Simulation summary

- Mg3N2 in Ia-3: strained cells' stresses (r2SCAN) longitudinal elastic constant cl (input to AMSET) 233 GPa
- Na2AgSb in Cmcm, no. 63, temperature: 600, bands: hse06, carriers: electrons, doping: 19: strained cells' stresses (r2SCAN+rVV10) longitudinal elastic constant cl (input to AMSET) 51 GPa
- Y3Au3Bi4 in I-43d, no. 220, temperature: 300, bands: hse06, carriers: holes, doping: 19: strained cells' stresses (r2SCAN+rVV10) longitudinal elastic constant cl (input to AMSET) 133 GPa
- GeSiBr in P-3m1, no. 164, temperature: 300, bands: hse06, carriers: electrons, doping: 19: strained cells' stresses (r2SCAN+rVV10) longitudinal elastic constant cl (input to AMSET) 65 GPa
- CuAgAsP3 in P2_1/c, no. 14, temperature: 600, bands: hse06, carriers: holes, doping: 19: strained cells' stresses (r2SCAN+rVV10) longitudinal elastic constant cl (input to AMSET) 142 GPa
- PdSeS in P212121, temperature: 300, bands: hse06, carriers: electrons, doping: 19: strained cells' stresses (r2SCAN+rVV10) longitudinal elastic constant cl (input to AMSET) 81 GPa
- ScSnS3 in R-3, temperature: 300, carriers: holes, doping: 19: strained cells' stresses (r2SCAN+rVV10) longitudinal elastic constant cl (input to AMSET) 82 GPa
- rock salt PbTe, temperature: 600, bands: hse06, carriers: holes, doping: 19: strained cells' stresses (r2SCAN+rVV10) longitudinal elastic constant cl (input to AMSET) 81 GPa
- SnAs2 in Pbam, no. 55, temperature: 900, bands: hse06, carriers: electrons, doping: 19: strained cells' stresses (r2SCAN+rVV10) longitudinal elastic constant cl (input to AMSET) 43 GPa
- CsGaP2 in P2_1/c, no. 14: strained cells' stresses (r2SCAN) longitudinal elastic constant cl (input to AMSET) 56 GPa
- SnSe2 in Fd-3m, temperature: 900, bands: hse06, carriers: holes, doping: 19: strained cells' stresses (r2SCAN) longitudinal elastic constant cl (input to AMSET) 68 GPa
- ilmenite-type CuVO3 in R-3: strained cells' stresses (r2SCAN) longitudinal elastic constant cl (input to AMSET) 219 GPa
- ordered KAs0.5P0.5 in P2_12_12_1, no. 19, temperature: 600, bands: hse06, carriers: electrons, doping: 19: strained cells' stresses (r2SCAN) longitudinal elastic constant cl (input to AMSET) 35 GPa
- Zn2GeTe4 in I-4, temperature: 600, bands: hse06, carriers: electrons, doping: 19: strained cells' stresses (r2SCAN+rVV10) longitudinal elastic constant cl (input to AMSET) 69 GPa
- GaSnSbO6 in P4_2nm, no. 102, temperature: 300, bands: hse06, carriers: electrons, doping: 19: strained cells' stresses (r2SCAN) longitudinal elastic constant cl (input to AMSET) 355 GPa
- ZrSnTe3 in R-3, no. 148: strained cells' stresses (r2SCAN+rVV10) longitudinal elastic constant cl (input to AMSET) 60 GPa
- NbTeI3 in P2/c, no. 13, temperature: 600, bands: hse06, carriers: electrons, doping: 19: strained cells' stresses (r2SCAN+rVV10) longitudinal elastic constant cl (input to AMSET) 25 GPa
- ordered Mg3As1.5P0.5 in P4_2/nmc, no. 137: strained cells' stresses (r2SCAN+rVV10) longitudinal elastic constant cl (input to AMSET) 90 GPa
- Li3BaYMg2Sb4 in P3m1, no. 156, temperature: 600, bands: hse06, carriers: electrons, doping: 19: strained cells' stresses (r2SCAN) longitudinal elastic constant cl (input to AMSET) 77 GPa
- Mg3BiSb5 in I2_12_12_1, no. 24, temperature: 900, bands: hse06, carriers: electrons, doping: 19: strained cells' stresses (r2SCAN+rVV10) longitudinal elastic constant cl (input to AMSET) 50 GPa
- Sr3LuBi3 in P213, temperature: 600, bands: hse06, carriers: electrons, doping: 19: strained cells' stresses (r2SCAN+rVV10) longitudinal elastic constant cl (input to AMSET) 66 GPa
- Y2Bi4O8Te in P4/mmm, no. 123, temperature: 900, bands: hse06, carriers: electrons, doping: 19: strained cells' stresses (r2SCAN) longitudinal elastic constant cl (input to AMSET) 102 GPa
- Ag2AuTaTe4 in P-42m, no. 111, temperature: 600, bands: hse06, carriers: holes, doping: 19: strained cells' stresses (r2SCAN+rVV10) longitudinal elastic constant cl (input to AMSET) 42 GPa
- ZrIBr in R3m, temperature: 900, bands: hse06, carriers: holes, doping: 19: strained cells' stresses (r2SCAN) longitudinal elastic constant cl (input to AMSET) 42 GPa